First-principles data

We ran rev-vdW-DF2 on one Sr atom on a perfect, vacancy-free 1H-TaS2 ML sheet (freestanding) (where it lands, in a periodic sheet of 48 atoms) and found that its φ on the metal-atom side is 4.23 eV.
We ran r2SCAN on r2SCAN+rVV10 geometries on the reaction Na-O + H2O → Na-OH + H-O of one molecule with one Na-O bond in Na2Si2O5 in non-crystalline form (at one 2.2 Å bond picked for a low transition state and for a low product, with the attacked Na bonded to 3 O, and the leaving O to 1 Si and 2 Na at angles of 87° and 145° to the bond) (remark: barely checked against measurements; a learned potential made the glass; other bonds change too; probably about 0.2 eV too low, to judge by coupled cluster on molecules; the search is unsure in glasses with a metal; the product is barely a minimum) and found that its ETS (vs. free gas + empty glass) is -0.83 eV and its Ea (from the molecule's lowest state next to the bond) is 0.26 eV.
We ran r2SCAN+rVV10 on O-deficient orthorhombic Pca2_1 Hf0.25Zr0.75O2 with uncompensated vacancies on 3.12% of the O sites (stress-free, one quasi-random Zr24Hf8O62 cell) and found that its effective coordination number of Hf is 6.7, its mean Hf bond length is 2.128 Å, its effective coordination number of Zr is 6.5, its mean Zr bond length is 2.144 Å, its effective coordination number of O is 3.4 and its mean O bond length is 2.138 Å.
We ran DD-r2SCAN on an indium vacancy defect in bixbyite In2O3 (on the In site with 6 O neighbours at a mean 2.19 Å, net spin 3 μB at charge +2 and 2 μB at charge +1) (remark: the same atoms are lower as another defect; the spin is unsure; the host also self-traps holes; from an extrapolated curve; such barriers missed their lab check, and real ones can be far lower) and found that its classical hole trapping barrier from configuration-coordinate potential energy curves, defect charge +1 before capture is 0.00 eV.
When Nb_Ti at the 180° (100) domain wall in tetragonal BaTiO3 (with a and b clamped to SrTiO3, charge +1, defect at (0.5, 0.5, 0.5) of the non-polar parent's cell, one defect per 65 Å² of wall, wall moving held flat) is calculated with r2SCAN on r2SCAN+rVV10 geometries (remark: not checked against measurements), the intrinsic domain-wall motion barrier (no defect) for the same wall area is 0.312 eV.
When the fluorine–fluorine complex (F(i)–F(i)) in 4H-SiC (4H polytype, charge 0, C1 symmetry, atom: the defect's F nearest to Si, with 3 Si and 1 F as neighbours) is calculated with r2SCAN meta-GGA, the single-atom spring constant k_max along the stiffest direction with all other atoms clamped is 19.2 eV/Å², the on-site IFC (intermediate axis, other atoms fixed) is 13.7 eV/Å² and the on-site force constant along the softest direction (all other atoms fixed) is 11.0 eV/Å².
When a C atom (in C3H9Si; bonded to 3 H and Si; one of 3 alike) of reacted SiHMe3 (split into C3H9Si (on Co) and H (on Co)) on adsorbate-free Co (0001) facet (coverage 1.19 per nm²) is calculated with RPBE ΔSCF on r2SCAN+rVV10 geometries (remark: not checked against measurements; other products may be lower), the core-level C 1s binding-energy shift (relative to C bonded to 3 H and Si in gaseous SiHMe3, after adding the adsorbate-free surface's work function) is -1.66 eV.
We ran r2SCAN+rVV10 on an unsupported 7-cation-layer HfO2 (210) slab cleaved from the antipolar Pbca phase (indexed on a 10.0 × 5.2 × 5.0 Å cell, bare) (remark: this method missed its lab check) and found that its deviation of the cation interplanar spacing d_1,2 from its bulk value (planes indexed from the higher-vacuum-level surface) is -11.3 %, its deviation of the cation interplanar spacing d_2,3 from its bulk value (planes indexed from the higher-vacuum-level surface) is 7.1 %, its deviation of the cation interplanar spacing d_3,4 from its bulk value (planes indexed from the higher-vacuum-level surface) is -1.0 %, its deviation of the cation interplanar spacing d_4,5 from its bulk value (planes indexed from the higher-vacuum-level surface) is -2.8 %, its deviation of the cation interplanar spacing d_5,6 from its bulk value (planes indexed from the higher-vacuum-level surface) is 7.4 % and its deviation of the cation interplanar spacing d_6,7 from its bulk value (planes indexed from the higher-vacuum-level surface) is -17.3 %.
We ran r2SCAN+rVV10 on layered hexagonal (held flat) Al0.75Sc0.25N with Zr on 18.8% of the cation sites and compensating vacancies on 6.25% of the cation sites (stress-free, one quasi-random Al24Sc12Zr9N48 cell) and found that its mean qB(Al) is 2.50 e, its mean qB(Zr) is 2.32 e, its mean qB(Sc) is 1.89 e and its mean qB(N) is -2.16 e.
We ran PBEsol ΔSCF on r2SCAN+rVV10 geometries on a surface Mo atom (bonded to O, H and 10 Mo, and to F of the adsorbate; 1.2 Å below the adsorbate-free surface's top heavy atom) beside reacted HF (split into F (on Mo) and H (on Mo)) on p(2×1)-O/Mo(110) (0.5 ML, threefold hollow) (coverage 0.89 per nm²) (remark: its lab check passed, but had no case like this; other products may be lower) and found that its Fermi-referenced Mo 3d5/2 XPS binding energy calibrated to a single measured peak is 228.07 eV and its Mo 3d5/2 core-level shift with respect to the substrate line is 0.17 eV.
We ran r2SCAN+rVV10 on the reaction Si2H6(g) + H* → Si2H5* + H2(g) (exchange with a surface group; the molecule's Si atom gives one of its own H atoms to the leaving group, and takes the surface's) at a surface Ge atom on H/Ge(111) (1.25 nm² cell) (remark: not checked against measurements) and found that its reactant adsorption energy (negative if bound) is -0.20 eV, its ΔE_rxn from the separated reactants to the separated products is -0.42 eV, its reaction energy excluding product desorption (separated reactants to adsorbed products) is -0.46 eV and its E_des of the gaseous product is 0.04 eV.
When the hydrogen–oxygen complex (H(i)–O(i)) in alpha-quartz SiO2 (charge -1, C1 symmetry) is calculated with RPBE at r2SCAN's lattice, the length of the defect's H-O bond is 0.963 Å, the d(H···O) from the defect H to the closest acceptor it faces is 2.158 Å and the defect bond length d_O-Si (shortest) is 1.594 Å.
We ran RPBE + dilute-defect thermodynamics with r2SCAN vibrations on an aluminum self-interstitial in hexagonal Al5W (space group P6322) (Al-Al dumbbell on Al's site, lowest such form found) (remark: not checked against measurements) and found that its base-10 logarithm of the equilibrium number of defects per lattice site at 400 °C in the stoichiometric compound is -29.5, its log10 of the equilibrium defect concentration per lattice site at 400 °C with 0.2 at.% excess Al is -28.3 and its log10 of the equilibrium defect concentration per lattice site at 400 °C with 0.2 at.% excess W is -30.9.
We ran LAK on r2SCAN geometries on a Ga atom (neighbours O at 1.90, 1.92, 1.95, 1.99 and 2.01 Å; nearest metal Ga at 2.83 Å; 4.2 Å from the defect) at interstitial H (charge 0; as H on metal; nearest metals Ga at 1.8 Å, Ga at 2.2 Å, Ga at 2.6 Å, Ga at 2.8 Å and Ga at 3.4 Å) in amorphous Ga2O3 (remark: a learned potential made the glass; the isotropic part lacks core polarization; this form is never the stable one in HSE06) and found that its ⁶⁹Ga isotropic HFC constant is 10.9 MHz, its smallest-magnitude principal component of the ⁶⁹Ga HFC tensor is 9.6 MHz, its principal value of A(⁶⁹Ga) with the second-largest magnitude is 9.6 MHz and its largest-magnitude principal value of the ⁶⁹Ga hyperfine tensor is 13.4 MHz.
We ran LAK on r2SCAN geometries on the O atom (of those within 4 Å) whose 1s level changes most at an O vacancy holding one H (charge -1; with two electrons trapped on metals) in low-density amorphous InGaZnO4 (5.24 g/cm³) (remark: such values missed their lab check; a learned potential made the glass; some sites may ionize in a larger cell; some sites include a lasting rearrangement of the glass; most sites are probably less stable than at charge +1) and found that its mean magnitude of the ¹⁷O quadrupolar coupling constant C_Q over the 3 sites coordinated by 1 In and 2 Ga is 3.99 MHz and its size of the quadrupole coupling C_Q of ¹⁷O (mean over the 4 sites where it's bonded to 1 In, 1 Ga and 1 Zn) is 4.35 MHz.
When polar orthorhombic (Pca21) HfO2 with Y on 6.25% of the cation sites and Nb on 6.25% of the cation sites ((001) film at +2% biaxial strain, one quasi-random Hf28Y2Nb2O64 cell, single domain, axis 1 the long one and 3 along the polarization as counted from fluorite) is calculated with DFT-LDA (remark: not checked against measurements), the stiffness coefficient C44 is 89 GPa, the stiffness coefficient C55 is 82 GPa and the stiffness coefficient C66 is 117 GPa.
When an isolated neutral As–Ta atom pair (lowest electronic state found, head-on collision, by centre-of-mass energy) is calculated with scalar-relativistic PBE0 (remark: not checked against measurements), the classical turning point at 300 eV is 0.896 Å, the classical turning point at 1000 eV is 0.667 Å and the classical turning point at 3000 eV is 0.4919 Å.
When the reaction C6H6* → CHCHCHCHCHCH* on Rh(111) is calculated with RPBE//rev-vdW-DF2 (remark: not checked against measurements), the ΔrE for separately adsorbed species is 0.85 eV.
When atomic H adsorbed on fluorinated α-Al2O3(0001), with 5.1 terminal F and 5.1 bridging F per nm² (coverage 0.73 per nm²) is calculated with r2SCAN+rVV10 (remark: not checked against measurements), the ΔE_ads (negative means binding) is -0.14 eV and the adsorption energy relative to ½ H2 is 2.20 eV.
When an O atom (bonded to 2 In and 2 Ga; 2.59 Å from the defect) at an O vacancy holding one H (charge +1; as H on metal; the missing O was bonded to 3 In and 1 Ga; nearest metals In at 2.1 Å, Ga at 2.1 Å, In at 2.4 Å, In at 2.6 Å and In at 3.3 Å) in a-InGaO (In:Ga = 2:1) is calculated with HSE06 on r2SCAN geometries (remark: such values missed their lab check; a learned potential made the glass), the C_Q (e²qQ/h) of ¹⁷O is -3.22 MHz.
We ran r2SCAN on r2SCAN+rVV10 geometries on the reaction Si-C + H2 → Si-H + H-C of one molecule with one Si-C bond in a-SiBCN (8 at.% H, Si28B24N54C8H10 supercell) (at one 1.9 Å bond picked as typical, with the attacked Si bonded to 3 N and 1 C, and the leaving C to 2 B and 2 Si at angles of 99°, 107° and 119° to the bond) (remark: the same calculation in r2SCAN+rVV10 missed its lab check on reaction energies; the glass is a bond-switching model; this glass's gap and easiest reactions may be those of defects) and found that its ΔEr with respect to the isolated gas molecule and the empty glass host (exothermic if < 0) is 0.77 eV.
When Be substituting for Ru at an intrinsic stacking fault (ISF) on (111) in cubic Ru (space group Fm-3m) is calculated with PBEsol on rescaled r2SCAN geometries (VASP) (remark: not checked against measurements), the ΔE_seg (site adjacent to the fault plane, nearest position, negative = segregation favored) is 0.121 eV and the minimum segregation energy among sites near the fault, negative if attractive is -0.066 eV.
We ran HSE06 hybrid DFT on CO-for-Se substitution in a suspended 2H-WSe2 monolayer (remark: such values missed their lab check) and found that its (1-/2-) double acceptor level above the valence band is 2.43 eV, its (1-/2-) double acceptor level below the conduction band is -0.35 eV and its (-1/-2) charge transition level relative to the vacuum level is -3.05 eV.
When the Mo_Rh substitutional defect 0.5 Å beneath the Si-terminated MnP-type RhSi(011) surface (axes b < a < c) is calculated with rev-vdW-DF2, the h_Mo above the clean-surface top atomic plane is -0.24 Å, the Mo offset from the lattice site is 0.29 Å, the minimum Mo–Si interatomic distance is 2.42 Å, the minimum Mo–Rh interatomic distance is 2.87 Å, the Bader charge on Mo is 0.21 e and the maximum host-atom displacement Δr_max is 0.12 Å.